Crystal & Case & Theory & Remark & Adsorption energy of the intact molecule, negative when bound [eV] \\
\hline
β-Si3N4(0001) with 6.0 OH and 6.0 NH per nm², carrying the product of O-H* + Mo(MeCp)(CO)2(NO) → O-Mo(CO)2(NO)* + MeCpH & H2 adsorbed, 1.50 nm² cell & rev-vdW-DF2//r2SCAN+rVV10 & not checked against measurements; the precursor's own reaction is doubtful; the slab has a lower form & -0.18 \\
a-Ta2O5 (4.7 OH/nm²) bearing O-Mo(PhEt)(PhEt·H)* formed by O-H* + Mo(PhEt)2 → O-Mo(PhEt)(PhEt·H)* & H2 adsorbed, 1.27 nm² cell & rev-vdW-DF2//r2SCAN+rVV10 & not checked against measurements; includes a rearrangement of the surface; one patch of a glass that a learned potential made; the precursor's own reaction is doubtful; the slab has a lower form & -0.31 \\
bare TiN(100) & tricarbonyl(1,3-cyclohexadiene)ruthenium adsorbed on a full inhibitor layer of aniline (bound by aniline → C6H6N* + ½ H2; 4.5 per nm²), 1.78 nm² cell & optB88-vdW//r2SCAN+rVV10 & not checked against measurements & -0.62 \\
bare Ru(10-10) & MoCl5 adsorbed on a full inhibitor layer of (dimethylamino)trimethylsilane (bound by SiMe3(NMe2) → SiC5H14N* + ½ H2; 2.2 per nm²), less one molecule per cell,, 0.92 nm² cell & optB88-vdW//r2SCAN+rVV10 & not checked against measurements; its electronic state is in doubt; r2SCAN+rVV10's magnetism here may be an artefact; the inhibitors move aside, over an unknown barrier & -5.82 \\
bare Pt(111) & HfCl4 adsorbed on a full inhibitor layer of butanal (bound by butanal → C4H7O* + ½ H2; 5.4 per nm²), 1.67 nm² cell & optB88-vdW//r2SCAN+rVV10 & not checked against measurements; the adsorbed precursor has a lower state, perhaps behind a barrier; the reference layer relaxed to a lower form & -0.50 \\
amorphous Al2O3 with 7.2 OH per nm² & MoCl5 adsorbed on a full inhibitor layer of (dimethylamino)dimethyl(3,3,3-trifluoropropyl)silane (bound by SiMe2(C2H4CF3)(NMe2) + H* → SiC5H10F3* + C2H7N; 1.8 per nm²), less one molecule per cell,, 1.11 nm² cell & optB88-vdW//r2SCAN+rVV10 & not checked against measurements; one patch of a glass that a learned potential made; the slab has a lower form & -2.22 \\
amorphous SiO2 surface with an OH density of 4.1 nm⁻² & bis(ethylcyclopentadienyl)ruthenium adsorbed on a full inhibitor layer of benzoic acid (bound by PhCOOH + OH* → C7H5O2* + H2O; 3.4 per nm²), less one molecule per cell,, 1.45 nm² cell & HSE06-D3(BJ)//r2SCAN+rVV10 & not checked against measurements; one patch of a glass that a learned potential made; the slab has a lower form & -1.26 \\
pristine W(110) & H2O adsorbed on a full inhibitor layer of diethyl sulfide (bound by Et2S → C2H5S* + C2H5*; 2.7 per nm²), 1.48 nm² cell & r2SCAN+rVV10 & this method missed its lab check on layers' densities and losses; the reference surface relaxed to a lower form & -0.40 \\
pristine Cu(111) & bis(ethylcyclopentadienyl)ruthenium adsorbed on a full inhibitor layer of butanoic acid (bound by nPrCOOH → C4H7O2* + ½ H2; 6.1 per nm²), less one molecule per cell,, 1.48 nm² cell & optB88-vdW//r2SCAN+rVV10 & not checked against measurements; the inhibitors move aside, over an unknown barrier & -0.75 \\
amorphous HfO2 with 6.7 OH per nm² & (cyclopentadienyl)tris(dimethylamido)hafnium adsorbed on a full inhibitor layer of benzotriazole (bound by benzotriazole + OH* → C6H4N3* + H2O; 4.2 per nm²), 1.19 nm² cell & HSE06-D3(BJ)//r2SCAN+rVV10 & not checked against measurements; one patch of a glass that a learned potential made & -0.96 \\
OH-terminated a-MoO3 (4.1 OH/nm²) as a model for molybdenum native oxide & MoO2Cl2 adsorbed on a full inhibitor layer of bis(dimethylamino)dimethylsilane (bound by SiMe2(NMe2)2 + H* → SiC4H12N* + C2H7N; 2.0 per nm²), 1.46 nm² cell & optB88-vdW//r2SCAN+rVV10 & not checked against measurements; one patch of a glass that a learned potential made & -0.75 \\
(0001) surface of wurtzite CoO bearing 5.7 bridging OH groups per square nanometre, representing cobalt native oxide & tricarbonyl(trimethylenemethane)ruthenium adsorbed on a full inhibitor layer of ethanol (bound by EtOH + OH* → C2H5O* + H2O; 5.7 per nm²), less one molecule per cell,, 1.40 nm² cell & optB88-vdW//r2SCAN+rVV10 & not checked against measurements; this method nearly closes the oxide's gap & -0.49 \\
pristine Mo(110) & MoCl5 adsorbed on a full inhibitor layer of phenylphosphonic acid (bound by PhPO3H2 → PC6H6O3* + ½ H2; 2.0 per nm²), less one molecule per cell,, 1.54 nm² cell & rev-vdW-DF2//r2SCAN+rVV10 & not checked against measurements; its electronic state is in doubt & -6.62 \\
bare cubic TaN(100), distorted & HfCl4 adsorbed on a full inhibitor layer of ethanol (bound by EtOH → C2H5O* + ½ H2; 7.8 per nm²), 1.54 nm² cell & rev-vdW-DF2//r2SCAN+rVV10 & not checked against measurements; its electronic state is in doubt; the ideal slab's distortion is peculiar to this cell & -0.32 \\
Si(100)-2×1 fully covered by H–Si–Si–OH dimers with the same orientation along the row & tetrakis(ethylmethylamido)hafnium adsorbed, 1.18 nm² cell & r2SCAN+rVV10 & not checked against measurements; crowded by its periodic images & -1.26 \\
amorphous RuO2 film on Ru(0001) bearing 3.8 OH/nm² (model of the native oxide on Ru) & bis(ethylcyclopentadienyl)ruthenium adsorbed, 1.57 nm² cell & rev-vdW-DF2//r2SCAN+rVV10 & not checked against measurements; its electronic state is in doubt; one patch of a glass that a learned potential made & -1.03 \\